Relaxed structures from a DFT study of a Ge vacancy near the interface of Al2O3 on Ge(001)

They can include metastable forms and reference structures, such as a clean host or a free molecule. Learned potentials proposed many of the starting structures, and made any amorphous part.

A periodic cell (Al52Ge95H4O90, charge -1, net moment 1 μB), relaxed in r2SCAN:
241
Lattice="11.3521 0 0 0 11.3521 0 0.9681 0.4424 29.8057" pbc="T T T"
O 8.516 8.752 0.063
Ge 5.013 10.594 0.41
Ge 2.056 1.956 0.5
Ge 4.395 4.234 0.473
Ge 7.474 1.435 0.682
Ge 10.586 4.905 0.724
Ge 1.074 6.558 0.809
Ge 7.451 7.456 0.831
Ge 9.874 9.716 0.867
Ge 3.348 0.342 1.886
Ge 0.289 3.048 1.891
Ge 5.975 2.956 1.915
Ge 3.074 5.755 1.949
Ge 5.821 8.823 1.965
Ge 8.841 5.876 2.099
Ge 0.232 8.489 2.075
Ge 8.77 0.08 2.179
Ge 1.74 10.159 3.21
Ge 4.452 7.287 3.325
Ge 10.274 1.585 3.373
Ge 7.327 4.443 3.367
Ge 4.623 1.626 3.497
Ge 1.742 4.325 3.453
Ge 7.321 10.029 3.534
Ge 10.171 7.256 3.624
Ge 3.07 8.73 4.747
Ge 0.35 0.175 4.772
Ge 8.795 3.011 4.768
Ge 5.921 5.895 4.777
Ge 5.969 0.162 4.905
Ge 3.148 2.98 4.904
Ge 0.298 5.772 4.868
Ge 8.754 8.68 4.974
Ge 1.674 7.299 6.211
Ge 4.497 10.097 6.246
Ge 10.234 10.15 6.247
Ge 1.715 1.56 6.289
Ge 7.406 1.612 6.253
Ge 10.193 4.394 6.263
Ge 4.539 4.477 6.252
Ge 7.319 7.245 6.313
Ge 3.107 5.912 7.638
Ge 3.127 0.157 7.704
Ge 8.814 0.203 7.678
Ge 0.27 2.998 7.681
Ge 5.974 3.042 7.651
Ge 8.777 5.824 7.683
Ge 0.255 8.69 7.662
Ge 5.902 8.698 7.694
Ge 4.562 1.622 9.089
Ge 10.212 1.598 9.117
Ge 7.359 4.437 9.116
Ge 1.691 4.486 9.06
Ge 4.485 7.295 9.114
Ge 10.183 7.266 9.106
Ge 1.686 10.09 9.081
Ge 7.355 10.137 9.086
Ge 5.969 0.214 10.545
Ge 11.652 0.172 10.486
Ge 8.781 3.019 10.515
Ge 3.162 3.114 10.461
Ge 5.907 5.867 10.496
Ge 11.64 5.879 10.539
Ge 3.061 8.694 10.536
Ge 8.72 8.671 10.51
Ge 1.736 1.666 11.812
Ge 10.209 4.418 11.924
Ge 4.496 10.12 11.91
Ge 10.2 10.108 11.86
Ge 7.374 1.669 11.997
Ge 4.482 4.556 11.994
Ge 1.695 7.288 12.028
Ge 7.231 7.296 11.96
Ge 3.132 0.279 13.266
Ge 11.655 2.96 13.308
Ge 8.723 5.845 13.255
Ge 8.849 11.535 13.305
Ge 5.917 3.135 13.376
Ge 5.765 8.694 13.434
Ge 11.555 8.721 13.368
Ge 3.178 6.029 13.54
Ge 1.263 10.659 14.529
Ge 7.294 10.196 14.566
Ge 10.736 1.088 14.664
Ge 4.68 1.492 14.75
Ge 1.719 4.4 14.681
Ge 10.082 7.26 14.68
Ge 7.44 4.452 14.836
Ge 4.266 7.769 15.349
Ge 11.425 5.692 15.908
Ge 6.16 6.261 16.024
Ge 8.532 8.688 15.977
Ge 3.111 2.862 16.066
Ge 6.254 0.27 16.232
Ge 7.72 2.398 16.401
Ge 0.789 0.375 16.736
H 10.543 4.757 16.769
O 7.289 7.547 16.764
O 4.101 8.8 16.843
O 0.921 6.872 16.889
O 1.871 1.898 17.176
O 9.125 9.58 17.348
O 6.293 3.034 17.454
O 3.621 3.599 17.634
O 5.935 5.853 17.798
O 8.697 2.293 18.049
O 11.885 10.944 18.243
Al 5.259 4.282 18.395
H 5.23 0.999 18.533
Al 4.565 9.073 18.484
Al 1.869 3.137 18.585
Al 0.978 6.697 18.585
Al 6.623 7.489 18.584
O 6.353 9.407 18.572
O 1.676 5.017 18.881
Al 7.101 2.377 18.996
O 11.438 2.993 19.016
Al 8.684 9.374 19.015
O 5.919 1.011 19.207
O 1.519 8.212 19.242
O 10.769 6.138 19.408
O 8.201 7.649 19.393
Al 11.909 9.641 19.434
Al 9.882 2.181 19.53
O 4.958 7.646 19.482
O 4.253 10.352 19.695
O 6.576 3.863 19.751
O 4.372 4.769 19.842
O 10.275 9.036 19.824
Al 6.176 10.714 19.948
O 7.975 10.617 20.02
Al 11.239 4.513 20.062
O 2.541 2.952 20.232
O 8.081 1.853 20.369
Al 2.72 4.868 20.373
Al 9.84 7.351 20.366
O 10.271 0.703 20.593
O 9.771 3.693 20.687
O 1.379 10.612 20.779
Al 5.627 4.404 21.141
Al 3.126 10.437 21.052
O 2.976 6.496 21.151
Al 4.511 7.446 21.195
O 1.078 4.882 21.352
Al 8.532 11.655 21.372
Al 8.41 3.094 21.616
O 5.681 6.115 21.649
Al 11.627 0.397 21.661
O 8.809 6.907 21.82
O 11.203 7.328 21.769
O 6.271 11.301 21.777
Al 2.745 2.33 21.878
O 3.494 0.613 21.962
O 4.598 3.257 22.049
Al 1.417 6.538 21.975
O 6.329 8.481 22.027
O 3.598 8.964 21.963
O 0.997 1.843 22.336
O 7.271 4.202 22.34
Al 7.101 6.933 22.267
O 8.77 1.648 22.599
O 8.526 10.321 22.699
Al 5 0.54 22.919
Al 10.052 7.059 23.082
Al 6.802 9.81 23.07
O 11.277 10.858 23.171
O 2.621 3.182 23.511
O 1.753 6.662 23.633
Al 3.903 9.049 23.729
Al 4.345 3.393 23.8
O 5.172 10.354 23.814
O 7.416 6.409 23.945
Al 9.778 10.219 23.995
Al 0.929 2.651 24.057
Al 7.131 4.558 24.106
O 4.916 1.746 24.224
O 10.009 8.419 24.192
Al 8.88 1.804 24.308
O 10.398 5.746 24.252
O 10.308 2.861 24.431
O 4.488 7.579 24.357
O 5.322 4.738 24.507
O 7.395 2.745 24.582
O 2.62 9.983 24.609
Al 1.071 10.875 24.557
Al 12.146 5.88 24.752
O 7.162 9.072 24.821
O 9.053 11.539 25.015
O 1.329 1.194 25.064
O 0.899 4.192 25.183
Al 9.943 4.362 25.402
Al 4.914 6.314 25.419
Al 7.667 7.429 25.374
O 11.242 10.028 25.589
O 8.167 4.692 25.689
Al 5.204 1.413 25.99
Al 10.734 8.223 25.956
O 12.024 6.942 26.161
O 6.607 11.69 26.163
Al 7.31 3.213 26.339
Al 6.448 9.934 26.255
Al 3.266 10.111 26.343
O 3.741 0.547 26.411
O 9.062 7.603 26.424
O 6.354 6.847 26.457
O 2.774 3.062 26.659
O 3.779 5.848 26.695
Al 8.408 11.644 26.748
Al 2.149 1.403 26.77
O 5.651 2.931 26.772
O 8.522 2.118 26.919
O 2.778 8.472 26.943
O 4.899 9.57 26.929
Al 0.933 3.797 26.963
O 10.471 4.02 27.051
O 1.722 10.933 27.223
Al 2.159 6.803 27.27
O 7.932 9.926 27.321
Al 11.286 10.546 27.443
O 11.951 2.128 27.498
Al 3.483 4.32 27.601
O 9.997 11.711 27.589
O 10.73 8.88 27.665
Al 10.155 2.245 27.776
O 1.794 5.057 27.861
Al 8.999 8.639 27.962
Al 6.412 6.795 28.267
Al 3.896 8.585 28.42
O 6.235 5.157 28.847
O 8.01 7.431 28.901
H 5.543 10.557 28.858
O 2.642 1.332 28.963
O 2.558 7.308 28.964
O 5.265 7.766 29.049
Al 2.157 11.012 28.996
H 10.976 5.096 29.15
O 3.965 3.758 29.347
O 11.79 10.777 29.3
O 9.616 2.594 29.43
O 3.322 9.891 29.443
O 7.316 0.765 29.647

A periodic cell (Al52Ge95H4O90), relaxed in r2SCAN:
241
Lattice="11.3521 0 0 0 11.3521 0 0.9681 0.4424 29.8057" pbc="T T T"
O 8.514 8.766 0.072
Ge 5.003 10.605 0.415
Ge 2.053 1.964 0.509
Ge 4.39 4.247 0.477
Ge 7.471 1.447 0.682
Ge 10.584 4.92 0.73
Ge 1.072 6.574 0.812
Ge 7.448 7.471 0.834
Ge 9.871 9.732 0.867
Ge 3.348 0.36 1.898
Ge 5.977 2.974 1.919
Ge 0.29 3.068 1.901
Ge 3.072 5.776 1.957
Ge 5.82 8.84 1.971
Ge 8.841 5.896 2.106
Ge 0.232 8.509 2.077
Ge 8.772 0.1 2.184
Ge 1.738 10.183 3.22
Ge 4.45 7.314 3.338
Ge 10.271 1.609 3.382
Ge 7.327 4.465 3.376
Ge 4.624 1.649 3.503
Ge 1.74 4.349 3.462
Ge 7.32 10.052 3.538
Ge 10.171 7.279 3.628
Ge 0.35 0.203 4.783
Ge 8.796 3.039 4.783
Ge 5.924 5.922 4.786
Ge 3.069 8.762 4.767
Ge 5.972 0.19 4.91
Ge 3.151 3.006 4.91
Ge 0.297 5.8 4.876
Ge 8.757 8.706 4.978
Ge 1.669 7.328 6.222
Ge 1.716 1.594 6.3
Ge 7.404 1.639 6.264
Ge 10.194 4.427 6.278
Ge 4.539 4.506 6.258
Ge 7.323 7.277 6.322
Ge 4.498 10.142 6.266
Ge 10.233 10.178 6.253
Ge 3.109 5.944 7.643
Ge 3.128 0.207 7.733
Ge 8.815 0.232 7.685
Ge 0.276 3.034 7.696
Ge 5.974 3.078 7.66
Ge 8.779 5.86 7.703
Ge 0.257 8.726 7.673
Ge 5.905 8.733 7.7
Ge 10.214 1.628 9.119
Ge 4.562 1.69 9.126
Ge 1.699 4.529 9.077
Ge 7.359 4.465 9.129
Ge 4.488 7.328 9.115
Ge 10.185 7.307 9.126
Ge 1.689 10.122 9.092
Ge 7.352 10.172 9.096
Ge 11.657 0.209 10.487
Ge 8.787 3.047 10.518
Ge 3.158 3.185 10.521
Ge 5.904 5.907 10.502
Ge 3.072 8.725 10.541
Ge 8.722 8.718 10.53
Ge 5.97 0.257 10.553
Ge 11.65 5.92 10.554
Ge 1.731 1.702 11.824
Ge 10.217 4.45 11.916
Ge 4.481 10.171 11.911
Ge 10.203 10.157 11.868
Ge 7.374 1.707 12
Ge 7.234 7.316 11.967
Ge 1.695 7.351 12.047
Ge 4.506 4.643 12.064
Ge 8.742 5.869 13.25
Ge 8.858 0.233 13.309
Ge 3.122 0.318 13.277
Ge 11.649 2.994 13.309
Ge 5.929 3.164 13.401
Ge 5.813 8.782 13.409
Ge 11.551 8.772 13.379
Ge 3.102 6.059 13.616
Ge 1.24 10.716 14.53
Ge 7.345 10.217 14.591
Ge 10.725 1.142 14.69
Ge 1.695 4.388 14.744
Ge 10.109 7.272 14.671
Ge 4.69 1.506 14.754
Ge 7.548 4.39 14.828
Ge 4.501 7.605 15.252
Ge 11.391 5.689 15.939
Ge 8.577 8.682 15.979
Ge 3.128 2.856 16.085
Ge 6.33 6.155 16.063
Ge 6.252 0.26 16.243
Ge 7.728 2.358 16.422
Ge 0.79 0.388 16.748
O 4.112 8.553 16.736
H 10.479 4.776 16.79
O 7.363 7.514 16.767
O 0.891 6.875 16.901
O 1.877 1.901 17.185
O 9.159 9.59 17.341
O 6.304 3.03 17.443
O 3.641 3.595 17.639
O 5.979 5.836 17.812
O 8.692 2.265 18.048
O 11.893 10.938 18.24
Al 5.266 4.272 18.409
Al 4.507 8.981 18.409
O 6.287 9.379 18.484
H 5.152 1.01 18.574
Al 1.855 3.135 18.596
Al 0.992 6.686 18.595
Al 6.635 7.505 18.59
O 1.687 5.008 18.871
Al 7.084 2.349 18.997
O 11.426 2.985 19.018
Al 8.754 9.371 19.013
O 5.892 0.985 19.19
O 1.567 8.214 19.205
O 10.778 6.13 19.416
O 8.215 7.672 19.39
Al 11.942 9.63 19.428
Al 9.876 2.157 19.543
O 4.957 7.615 19.469
O 4.206 10.296 19.614
O 6.56 3.833 19.75
O 4.372 4.766 19.841
O 10.316 9.018 19.827
Al 6.145 10.664 19.883
O 7.95 10.588 19.97
Al 11.222 4.497 20.078
O 2.54 2.941 20.228
O 8.067 1.829 20.361
Al 2.721 4.855 20.375
Al 9.853 7.339 20.38
O 10.25 0.673 20.584
O 9.757 3.669 20.692
O 1.378 10.598 20.773
Al 3.128 10.416 21.02
Al 5.622 4.387 21.147
O 2.969 6.487 21.146
Al 4.513 7.432 21.192
O 1.076 4.865 21.348
Al 8.475 11.622 21.361
Al 8.394 3.065 21.62
O 5.678 6.097 21.645
Al 11.611 0.372 21.654
O 6.272 11.273 21.731
O 8.808 6.889 21.814
O 11.205 7.309 21.777
O 3.506 0.595 21.921
Al 2.739 2.306 21.871
O 3.604 8.955 21.944
O 4.587 3.241 22.042
Al 1.418 6.514 21.988
O 6.32 8.455 22.007
O 0.99 1.818 22.321
O 7.26 4.183 22.334
Al 7.098 6.911 22.265
O 8.74 1.611 22.592
O 8.512 10.286 22.679
Al 5.008 0.525 22.888
Al 10.045 7.039 23.087
Al 6.791 9.777 23.061
O 11.267 10.832 23.162
O 2.613 3.158 23.502
O 1.761 6.633 23.642
Al 3.898 9.039 23.716
Al 4.336 3.375 23.795
O 5.172 10.341 23.786
O 7.417 6.392 23.941
Al 0.918 2.633 24.047
Al 9.764 10.197 23.979
Al 7.123 4.541 24.104
O 4.915 1.726 24.202
O 9.999 8.402 24.19
Al 8.87 1.783 24.3
O 10.396 5.728 24.251
O 4.487 7.571 24.346
O 10.298 2.844 24.411
O 5.313 4.725 24.499
Al 1.063 10.854 24.548
O 7.389 2.73 24.574
O 2.618 9.969 24.599
Al 12.143 5.861 24.758
O 7.153 9.053 24.813
O 9.048 11.516 25.002
O 1.319 1.174 25.051
O 0.89 4.17 25.179
Al 9.938 4.34 25.396
Al 4.906 6.304 25.413
Al 7.664 7.413 25.373
O 11.245 10.008 25.589
O 8.162 4.675 25.683
Al 5.202 1.397 25.972
Al 10.731 8.21 25.958
O 6.605 11.674 26.148
O 12.019 6.928 26.162
Al 6.443 9.919 26.249
Al 7.306 3.196 26.333
Al 3.26 10.1 26.336
O 3.736 0.538 26.396
O 9.057 7.592 26.425
O 6.348 6.838 26.455
Al 2.143 1.392 26.747
O 2.77 3.051 26.657
O 3.773 5.839 26.692
Al 8.406 11.627 26.736
O 5.646 2.914 26.76
O 8.521 2.1 26.907
O 2.773 8.464 26.943
O 4.894 9.563 26.928
Al 0.929 3.782 26.962
O 10.466 4.001 27.045
O 1.723 10.927 27.223
Al 2.155 6.793 27.27
O 7.925 9.915 27.317
Al 11.287 10.533 27.44
O 11.95 2.11 27.49
Al 3.477 4.31 27.599
O 9.993 11.696 27.582
O 10.726 8.868 27.669
Al 10.152 2.228 27.768
O 1.788 5.045 27.861
Al 8.995 8.633 27.958
Al 6.409 6.795 28.266
Al 3.893 8.583 28.419
O 6.234 5.158 28.852
O 8.007 7.436 28.91
H 5.53 10.568 28.864
O 2.641 1.333 28.984
O 2.559 7.3 28.966
Al 2.157 11.014 28.995
O 5.263 7.765 29.051
H 10.973 5.104 29.157
O 11.788 10.778 29.298
O 9.614 2.587 29.422
O 3.963 3.764 29.357
O 3.316 9.886 29.446
O 7.308 0.776 29.661

A periodic cell (Al52Ge95H4O90), relaxed in r2SCAN:
241
Lattice="11.3521 0 0 0 11.3521 0 0.9681 0.4424 29.8057" pbc="T T T"
O 8.527 8.748 0.083
Ge 5.027 10.568 0.402
Ge 2.071 1.954 0.506
Ge 4.405 4.228 0.468
Ge 7.488 1.421 0.675
Ge 10.597 4.871 0.708
Ge 1.078 6.536 0.797
Ge 7.468 7.442 0.822
Ge 9.885 9.705 0.866
Ge 3.362 0.311 1.876
Ge 5.984 2.934 1.912
Ge 0.306 3.031 1.899
Ge 3.085 5.74 1.946
Ge 5.838 8.798 1.964
Ge 8.857 5.846 2.085
Ge 0.254 8.469 2.065
Ge 8.783 0.062 2.184
Ge 1.771 10.116 3.201
Ge 4.479 7.254 3.315
Ge 10.299 1.552 3.368
Ge 1.765 4.303 3.446
Ge 7.352 4.406 3.355
Ge 4.643 1.59 3.481
Ge 7.341 10 3.526
Ge 10.193 7.226 3.603
Ge 0.378 0.126 4.762
Ge 8.82 2.974 4.771
Ge 5.944 5.851 4.77
Ge 3.098 8.681 4.756
Ge 5.99 0.13 4.905
Ge 3.17 2.941 4.895
Ge 0.321 5.739 4.863
Ge 8.781 8.644 4.966
Ge 7.438 1.56 6.249
Ge 4.57 4.422 6.236
Ge 1.712 7.234 6.213
Ge 4.53 10.052 6.235
Ge 10.274 10.098 6.232
Ge 1.747 1.509 6.267
Ge 10.229 4.352 6.251
Ge 7.353 7.196 6.289
Ge 8.859 0.148 7.678
Ge 0.302 2.936 7.673
Ge 5.995 2.984 7.654
Ge 3.133 5.82 7.661
Ge 8.815 5.78 7.674
Ge 0.307 8.641 7.659
Ge 5.945 8.648 7.683
Ge 3.151 11.452 7.701
Ge 10.265 1.536 9.114
Ge 4.578 1.558 9.08
Ge 1.727 4.367 9.081
Ge 7.407 4.371 9.087
Ge 4.52 7.242 9.079
Ge 10.235 7.214 9.075
Ge 1.725 10.038 9.084
Ge 7.41 10.068 9.066
Ge 5.954 5.806 10.45
Ge 8.829 2.955 10.512
Ge 11.678 5.809 10.531
Ge 3.117 8.629 10.536
Ge 8.838 8.657 10.514
Ge 6.011 11.497 10.527
Ge 11.686 11.456 10.517
Ge 3.118 2.918 10.551
Ge 10.277 4.329 11.915
Ge 4.541 4.425 11.875
Ge 7.347 7.221 11.852
Ge 10.337 10.003 11.927
Ge 4.494 10.142 11.887
Ge 1.774 1.414 12.013
Ge 7.442 1.56 11.964
Ge 1.649 7.284 11.985
Ge 5.951 3.032 13.329
Ge 3.143 5.844 13.347
Ge 8.817 5.81 13.257
Ge 5.897 8.654 13.255
Ge 11.64 2.839 13.4
Ge 8.992 11.489 13.352
Ge 0.532 8.908 13.569
Ge 3.004 11.187 13.591
Ge 10.222 7.326 14.509
Ge 7.369 10.12 14.529
Ge 4.598 1.45 14.621
Ge 1.732 4.348 14.672
Ge 7.442 4.403 14.739
Ge 4.339 7.478 14.789
Ge 10.25 1.537 15.05
Ge 6.433 0.502 15.941
Ge 11.457 5.743 15.884
Ge 2.668 9.409 15.913
Ge 6.162 6.18 15.958
Ge 8.592 8.562 16
Ge 3.118 2.798 16.124
Ge 7.837 2.519 16.419
Ge 0.831 0.262 16.642
O 7.412 7.312 16.644
H 10.579 4.816 16.755
O 0.962 6.91 16.869
O 1.825 1.9 17.161
O 3.713 9.639 17.294
H 5.982 11.513 17.348
O 6.36 3.155 17.373
O 9.091 9.488 17.363
O 3.603 3.597 17.637
O 5.772 5.882 17.705
O 8.676 2.319 18.056
O 6.479 9.215 18.218
O 11.753 10.975 18.178
Al 5.225 4.27 18.386
Al 6.546 7.403 18.535
Al 1.818 3.142 18.596
Al 0.89 6.731 18.585
Al 4.76 9.307 18.62
O 1.621 5.048 18.851
Al 7.026 2.414 18.998
O 11.394 3.021 19.01
Al 8.337 9.376 18.983
O 5.779 1.253 19.198
O 1.308 8.268 19.238
O 10.683 6.17 19.379
O 8.086 7.584 19.397
Al 11.718 9.708 19.436
Al 9.849 2.211 19.547
O 4.946 7.754 19.477
O 6.572 3.96 19.717
O 4.338 4.804 19.822
O 10.054 9.13 19.823
O 4.45 10.423 19.958
Al 11.194 4.559 20.053
O 7.716 10.659 20.063
O 2.493 3.003 20.237
Al 6.029 11.291 20.23
Al 2.681 4.922 20.345
Al 9.739 7.412 20.332
O 8.085 1.895 20.36
O 10.241 0.691 20.571
O 9.754 3.726 20.7
O 1.348 10.671 20.74
Al 5.598 4.45 21.125
O 2.936 6.564 21.098
Al 3.091 10.484 21.107
Al 4.476 7.513 21.188
O 1.041 4.955 21.323
Al 8.537 0.317 21.365
Al 8.389 3.125 21.62
O 5.645 6.171 21.631
Al 11.603 0.437 21.659
O 11.148 7.389 21.729
O 8.753 6.974 21.829
Al 2.708 2.391 21.883
Al 1.375 6.62 21.929
O 3.437 0.661 22.038
O 3.505 8.985 21.998
O 6.264 11.541 22.004
O 4.554 3.324 22.063
O 6.247 8.548 22.097
O 0.95 1.894 22.33
O 7.235 4.222 22.339
Al 7.047 7.006 22.275
O 8.796 1.679 22.588
O 8.495 10.348 22.694
Al 4.901 0.609 23.072
Al 10.023 7.109 23.058
Al 6.756 9.884 23.116
O 11.251 10.893 23.166
O 2.565 3.247 23.507
O 1.703 6.727 23.595
Al 3.849 9.062 23.749
Al 4.286 3.469 23.811
O 7.36 6.45 23.95
O 5.101 10.383 23.875
Al 9.746 10.254 23.989
Al 0.884 2.693 24.051
Al 7.1 4.592 24.1
O 10.369 5.79 24.238
O 9.985 8.457 24.189
O 4.827 1.842 24.319
Al 8.853 1.838 24.297
O 10.282 2.896 24.446
O 4.438 7.609 24.402
O 5.296 4.778 24.526
O 7.364 2.769 24.591
O 2.578 10.011 24.633
Al 1.038 10.908 24.555
Al 12.12 5.927 24.722
O 7.133 9.128 24.845
O 9.013 11.575 25.017
O 1.305 1.229 25.055
O 0.866 4.242 25.184
Al 9.926 4.408 25.4
Al 4.905 6.345 25.436
Al 7.638 7.472 25.37
O 11.207 10.067 25.589
O 8.147 4.725 25.681
Al 10.715 8.252 25.943
Al 5.161 1.48 26.059
O 6.565 0.388 26.2
O 12.013 6.972 26.152
Al 7.291 3.255 26.344
Al 6.413 9.98 26.277
O 9.039 7.637 26.415
Al 3.24 10.136 26.353
O 3.716 0.571 26.451
O 6.34 6.887 26.474
O 2.763 3.085 26.646
Al 2.116 1.432 26.749
O 3.776 5.873 26.716
O 5.634 2.997 26.831
Al 8.381 11.687 26.753
O 8.49 2.158 26.951
Al 0.915 3.836 26.957
O 2.757 8.5 26.962
O 4.874 9.599 26.97
O 10.449 4.056 27.057
O 1.689 10.962 27.224
Al 2.15 6.822 27.264
O 7.906 9.965 27.338
Al 11.257 10.574 27.433
O 11.936 2.164 27.492
Al 3.486 4.329 27.592
O 9.978 11.747 27.589
O 10.707 8.907 27.661
Al 10.139 2.28 27.769
O 1.791 5.074 27.869
Al 8.976 8.665 27.941
Al 6.397 6.823 28.275
Al 3.889 8.613 28.427
O 6.255 5.183 28.869
O 8.003 7.455 28.899
H 5.551 10.533 28.851
O 2.617 1.352 28.98
O 2.555 7.32 28.968
Al 2.138 11.031 28.987
H 10.976 5.045 29.143
O 5.251 7.784 29.076
O 11.773 10.795 29.305
O 9.63 2.603 29.446
O 3.972 3.76 29.356
O 3.3 9.913 29.459
O 7.33 0.744 29.656

A periodic cell (Al52Ge95H4O90), relaxed in r2SCAN:
241
Lattice="11.3521 0 0 0 11.3521 0 0.9681 0.4424 29.8057" pbc="T T T"
O 8.517 8.763 0.068
Ge 5.006 10.598 0.423
Ge 2.056 1.965 0.514
Ge 4.391 4.246 0.473
Ge 7.476 1.444 0.682
Ge 10.588 4.913 0.736
Ge 1.075 6.571 0.808
Ge 7.451 7.469 0.826
Ge 9.874 9.729 0.863
Ge 3.35 0.354 1.903
Ge 5.98 2.972 1.921
Ge 0.295 3.065 1.914
Ge 3.076 5.774 1.959
Ge 5.826 8.834 1.978
Ge 8.842 5.892 2.107
Ge 0.235 8.505 2.078
Ge 8.778 0.097 2.187
Ge 1.743 10.172 3.231
Ge 4.457 7.305 3.346
Ge 10.275 1.602 3.396
Ge 7.331 4.459 3.383
Ge 4.63 1.643 3.507
Ge 1.748 4.347 3.47
Ge 7.328 10.047 3.543
Ge 10.175 7.273 3.63
Ge 0.356 0.193 4.796
Ge 8.797 3.031 4.8
Ge 5.928 5.913 4.799
Ge 3.075 8.748 4.782
Ge 5.977 0.182 4.919
Ge 3.158 3.001 4.919
Ge 0.301 5.793 4.885
Ge 8.762 8.698 4.986
Ge 1.675 7.31 6.242
Ge 1.726 1.587 6.311
Ge 7.4 1.631 6.284
Ge 10.198 4.423 6.294
Ge 4.545 4.496 6.273
Ge 7.33 7.268 6.334
Ge 4.509 10.13 6.277
Ge 10.239 10.166 6.266
Ge 3.139 0.196 7.744
Ge 8.82 0.219 7.699
Ge 0.285 3.025 7.713
Ge 5.967 3.066 7.69
Ge 3.11 5.917 7.672
Ge 8.787 5.856 7.725
Ge 0.262 8.711 7.69
Ge 5.918 8.722 7.721
Ge 10.213 1.624 9.13
Ge 1.699 4.505 9.117
Ge 7.359 4.461 9.147
Ge 4.491 7.316 9.129
Ge 1.7 10.111 9.098
Ge 7.368 10.16 9.119
Ge 4.553 1.676 9.16
Ge 10.189 7.303 9.154
Ge 11.664 0.194 10.498
Ge 8.793 3.039 10.54
Ge 5.908 5.898 10.527
Ge 5.987 0.248 10.573
Ge 3.112 3.117 10.589
Ge 11.65 5.905 10.588
Ge 3.076 8.718 10.558
Ge 8.764 8.739 10.575
Ge 1.67 1.639 11.93
Ge 10.222 4.429 11.949
Ge 4.477 10.184 11.913
Ge 10.247 10.18 11.925
Ge 7.404 1.677 12.027
Ge 7.245 7.321 11.971
Ge 4.497 4.616 12.064
Ge 1.676 7.367 12.064
Ge 8.743 5.868 13.264
Ge 3.087 0.228 13.375
Ge 8.946 0.261 13.389
Ge 11.573 2.938 13.424
Ge 5.944 3.143 13.405
Ge 5.825 8.797 13.401
Ge 11.613 8.831 13.474
Ge 3.09 6.042 13.602
Ge 7.335 10.244 14.584
Ge 1.677 4.394 14.747
Ge 10.112 7.288 14.669
Ge 4.681 1.5 14.752
Ge 7.529 4.404 14.838
Ge 1.827 10.15 14.923
Ge 10.234 1.594 15.071
Ge 4.463 7.641 15.238
Ge 11.387 5.71 15.948
Ge 6.297 6.174 16.043
Ge 8.554 8.69 15.965
Ge 3.11 2.848 16.063
Ge 6.285 0.318 16.23
Ge 7.837 2.356 16.391
Ge 0.743 0.378 16.584
H 10.487 4.807 16.819
O 7.338 7.524 16.751
O 4.109 8.55 16.755
O 0.908 6.903 16.883
O 1.824 1.883 17.106
O 9.131 9.611 17.319
O 6.333 3.046 17.421
O 3.62 3.543 17.64
O 5.948 5.848 17.789
O 8.707 2.276 18.06
O 11.831 10.949 18.097
Al 5.274 4.263 18.385
Al 4.503 8.991 18.415
O 6.282 9.391 18.478
H 5.144 1.035 18.564
Al 1.854 3.121 18.562
Al 1.006 6.714 18.579
Al 6.625 7.514 18.575
O 1.682 5.017 18.844
Al 7.089 2.363 18.972
O 11.428 2.993 18.992
Al 8.739 9.385 18.993
O 5.89 1 19.171
O 1.567 8.262 19.159
Al 11.926 9.68 19.339
O 10.789 6.153 19.397
O 8.211 7.682 19.369
Al 9.881 2.167 19.529
O 4.959 7.624 19.468
O 4.204 10.312 19.607
O 6.566 3.845 19.737
O 4.369 4.761 19.815
O 10.316 9.039 19.786
Al 6.138 10.682 19.87
Al 11.228 4.511 20.044
O 7.943 10.599 19.959
O 2.529 2.94 20.204
Al 2.717 4.857 20.344
O 8.055 1.838 20.353
Al 9.857 7.361 20.358
O 10.246 0.679 20.56
O 9.76 3.68 20.669
O 1.368 10.64 20.696
Al 3.11 10.424 20.996
Al 5.616 4.391 21.126
O 2.961 6.496 21.115
Al 4.509 7.44 21.186
O 1.075 4.869 21.324
Al 8.474 11.636 21.342
Al 11.607 0.38 21.628
Al 8.395 3.077 21.6
O 5.669 6.098 21.634
O 6.258 11.277 21.72
O 8.805 6.908 21.794
O 11.204 7.32 21.76
O 3.487 0.598 21.911
Al 2.727 2.313 21.851
O 3.583 8.964 21.931
O 4.58 3.247 22.023
Al 1.415 6.516 21.967
O 6.305 8.455 22
Al 7.094 6.913 22.248
O 0.979 1.825 22.306
O 7.262 4.192 22.321
O 8.752 1.623 22.574
O 8.504 10.297 22.661
Al 4.992 0.528 22.874
Al 6.781 9.786 23.044
Al 10.043 7.047 23.069
O 11.271 10.829 23.136
O 2.605 3.163 23.485
O 1.76 6.63 23.621
Al 3.89 9.044 23.702
Al 4.33 3.381 23.776
O 5.162 10.345 23.776
O 7.414 6.397 23.926
Al 0.911 2.639 24.031
Al 9.76 10.203 23.956
Al 7.12 4.545 24.089
O 4.907 1.732 24.187
O 10.394 5.735 24.236
O 9.996 8.41 24.174
Al 8.87 1.79 24.282
O 4.477 7.576 24.336
O 10.297 2.851 24.401
O 5.308 4.729 24.485
Al 1.059 10.857 24.529
O 7.386 2.732 24.559
O 2.612 9.972 24.591
Al 12.141 5.867 24.742
O 7.147 9.059 24.799
O 1.314 1.178 25.034
O 9.05 11.522 24.984
O 0.886 4.176 25.169
Al 9.937 4.347 25.384
Al 4.9 6.307 25.401
Al 7.658 7.418 25.358
O 11.245 10.013 25.575
O 8.159 4.678 25.669
Al 10.727 8.216 25.942
Al 5.198 1.402 25.956
O 12.018 6.935 26.146
O 6.602 11.679 26.132
Al 6.437 9.924 26.235
Al 7.304 3.198 26.318
Al 3.256 10.104 26.327
O 3.731 0.543 26.383
O 6.344 6.841 26.444
O 9.052 7.597 26.409
O 2.766 3.054 26.649
Al 2.136 1.395 26.726
O 5.644 2.917 26.748
O 3.77 5.842 26.684
Al 8.405 11.63 26.717
O 8.516 2.102 26.897
O 2.768 8.469 26.939
O 4.89 9.569 26.92
Al 0.924 3.787 26.951
O 10.462 4.006 27.035
O 1.72 10.935 27.215
Al 2.151 6.798 27.261
O 7.921 9.919 27.303
Al 11.284 10.536 27.427
O 11.946 2.113 27.476
Al 3.471 4.313 27.592
O 9.991 11.698 27.567
O 10.721 8.872 27.654
Al 10.148 2.23 27.757
O 1.783 5.049 27.852
Al 8.99 8.636 27.942
Al 6.405 6.798 28.256
Al 3.889 8.588 28.412
O 6.234 5.162 28.85
O 8.004 7.441 28.901
H 5.537 10.557 28.871
O 2.632 1.339 28.991
O 2.555 7.302 28.961
O 5.259 7.768 29.042
Al 2.153 11.02 28.988
H 10.979 5.086 29.165
O 11.784 10.776 29.29
O 9.613 2.582 29.414
O 3.96 3.766 29.354
O 3.312 9.892 29.439
O 7.308 0.771 29.67
